Simulation summary

With PBE, we obtain for a substitutional chromium impurity in fcc Co (1 in 27) (remark: doubtful) a substitution energy E$_{sub}$ of 0.6 eV.
With PET-OMAD-S (machine-learned potential), we obtain for sulfur-site bromine (next to 1 Hg and 3 Zn) in ordered Hg$_{0.5}$Zn$_{0.5}$S (No. 186) (1 in 16) a substitution energy E$_{sub}$ of 0.2 eV.
With LDA, we obtain for germanium-site antimony (2-fold site) in SnSi$_3$C$_2$Ge$_2$ (No. 25) (under +3% of biaxial strain in the (001) plane (on the ordered crystal's own axes), 1 in 8) a substitution energy E$_{sub}$ of 0.0 eV.
With r2SCAN, we obtain for scandium-site lutetium in ScSbO$_4$ (No. 82) (1 in 8) a substitution energy E$_{sub}$ of 0.0 eV.
Calculations on mercury-site zinc in MgHgIn$_4$S$_8$ (No. 216) (1 in 4) with SevenNet-0+D3(BJ) (machine-learned potential) yield a substitution energy E$_{sub}$ of -1.2 eV.
Calculations on nitrogen-site carbon (next to 2 Nb and 4 Ta) in Ta$_2$NbN$_3$ (No. 38) (1 in 15) with PBEsol yield a substitution energy E$_{sub}$ of 1.9 eV.
Calculations on S substituting for F in PbF2 (R-3m) (under -3% of biaxial strain in the (111) plane, 1 in 16) with r2SCAN+rVV10 (remark: doubtful: it includes the strain energy of another functional's geometry) yield a substitution energy E$_{sub}$ of 5.9 eV.
With r2SCAN, we obtain for Sb substituting for Sn (next to 4 Ge) in Sn2SiGe3 (P3m1) (1 in 8) (remark: doubtful: it includes the strain energy of another functional's geometry) a substitution energy E$_{sub}$ of 0.6 eV.
With PBEsol+D3(BJ), we obtain for aluminum-site lead in ordered In$_{0.25}$Al$_{0.75}$As (No. 215) (1 in 12) (remark: doubtful: it includes the strain energy of another functional's geometry) a substitution energy E$_{sub}$ of 2.0 eV.
Calculations on the Cl_Te defect in trigonal In4TeSeS2 (P3m1, trigonal) (site fraction 1/4) with PBE+D3(BJ) yield a substitution energy E$_{sub}$ of -0.5 eV.
Calculations on Si substituting for N in In3NP2 (P3m1) (1 in 4) with PBEsol yield a substitution energy E$_{sub}$ of 0.2 eV.
Calculations on hafnium-site tin in HfZr$_2$N$_3$ (No. 164) (1 in 4) with PET-OMat-S (machine-learned potential) yield a substitution energy E$_{sub}$ of 6.1 eV.
Calculations on aluminum-site mercury in AlAsN$_2$O (No. 9) (1 in 6) with PET-OMat-S (machine-learned potential) yield a substitution energy E$_{sub}$ of 7.1 eV.
With r2SCAN, we obtain for aluminum-site zinc in Ti$_6$InAlC$_2$ (No. 123) (1 in 4) a substitution energy E$_{sub}$ of 0.5 eV.
With SCAN, we obtain for tellurium-site selenium in rock-salt PbTe (1 in 16) (remark: doubtful: it includes the strain energy of another functional's geometry) a substitution energy E$_{sub}$ of -0.3 eV.
With rev-vdW-DF2, we obtain for selenium-site phosphorus in WMoSe$_2$Te$_2$ (No. 187) (1 in 8) a substitution energy E$_{sub}$ of 1.0 eV.